First-principles data

Compound	Space group	System	Functional	Remark	Result
Al3PAs2	Pm	Sb substituting for P (site 1 of 2), 1 in 8	PBEsol	-	substitutional energy 1.14 eV
cubic PtCuSb	F-43m, cubic	neutral Pt vacancy defect, 24-atom cell	r2SCAN+SOC	-	density of states within about 0.4 eV of the Fermi energy 0.473 states/eV per atom
monoclinic Zn2HgCdTe4	Pm, monoclinic	-	r2SCAN+SOC	-	computed max. energy gap near E_F 0.566 eV; computed ε(lowest unoccupied) − ε(highest occupied) 0.566 eV
orthorhombic HgCd4S4Se	Imm2, orthorhombic	(010) surface plane, 8.3 Å film	optB88-vdW	-	ionization potential 5.76 eV
triclinic C16N8H48Br3Cl	P1, triclinic	-	PBEsol	-	cell volume per atom 9.0 Å³/atom
monoclinic InIrSr2O6	C2/m, monoclinic	neutral O vacancy defect (4-fold site), 30-atom cell, from the pure elements	mBEEF	doubtful: it includes the strain energy of another functional's geometry	formation energy E_f 3.47 eV
monoclinic Hg4Mg6SeSTe8	Pm, monoclinic	-	M05	-	computed VBM–CBM gap 2.41 eV
PtS2Cl2	C2/m	sheet, 2 layers	TASK	-	computed VBM–CBM gap 0.88 eV
orthorhombic BiHfCd	Fmmm, orthorhombic	-	EV93	-	density of states within about 0.4 eV of the Fermi energy 0.494 states/eV per atom
Pd6SnTe2	I4mm	(100) surface, 4.0 Å film	PBEsol	-	WF 4.76 eV
monoclinic ordered WS1.5Se0.5	Cm, monoclinic	atomically thin sheet, 2 layers	HSE06@PBE	doubtful	electron affinity χ 4.06 eV
tetragonal Ga2AgAu5	I4/mcm, tetragonal	neutral Au vacancy defect (6-fold site), 32-atom cell	HSEsol	-	density of states within about 0.4 eV of the Fermi energy 0.221 states/eV per atom
Th3P4-type Th3As4	-	Sn at the As position, 1 in 16	PBEsol	-	R at 589 nm 50.12 %; k at 589 nm 2.425; refractive index at 193 nm 1.533; k at 193 nm 2.631
tetragonal AlNb14Ti	P4/mmm, tetragonal	neutral Nb vacancy defect (site 2 of 5), 32-atom cell, from the pure elements	PBEsol	-	formation energy E_f 2.13 eV
orthorhombic In3RhMg2	Pmma, orthorhombic	neutral In vacancy defect (8-fold site), 24-atom cell	HSE06	-	density of states within about 0.4 eV of the Fermi energy 0.346 states/eV per atom
tetragonal Zn2AuBaSi	I4mm, tetragonal	In at the Zn position, 1 in 10	optB88-vdW	-	density of states within about 0.4 eV of the Fermi energy 0.376 states/eV per atom
Sc6RuP2	P31m	Zr substituting for Sc (11-fold site), 1 in 18	mBEEF	-	density of states within about 0.4 eV of the Fermi energy 0.870 states/eV per atom
MoSi2-type AlCr2	-	-	PBEsol	-	density of states within about 0.4 eV of the Fermi energy 0.770 states/eV per atom
tetragonal Mo5V4	I4/mmm, tetragonal	(100) surface plane, 9.1 Å film	HSE06	-	WF 3.61 eV
monoclinic Y2SrTe4	P2/m, monoclinic	neutral Sr vacancy defect, 28-atom cell	HSE06	-	computed max. energy gap near E_F 1.562 eV; computed ε(lowest unoccupied) − ε(highest occupied) 0.000 eV
trigonal ordered Ga0.5Al0.5As	P-3m1, trigonal	(11-20) surface plane, 11.2 Å film	HSE06	-	density of states within about 0.2 eV of the Fermi energy 0.305 states/eV per atom
rhombohedral Zn3AuMg2	R-3m, rhombohedral	Cu at the Mg position, 1 in 8	PBEsol	doubtful	density of states within about 0.4 eV of the Fermi energy 0.225 states/eV per atom
ThCr2Si2-type Co2SrSi2	I4/mmm, tetragonal	-	optB86b-vdW	-	density of states within about 0.4 eV of the Fermi energy 0.551 states/eV per atom
tetragonal Sn2CdBeAs4	I-4, tetragonal	-	PBEsol	-	computed ε(lowest unoccupied) − ε(highest occupied) 0.091 eV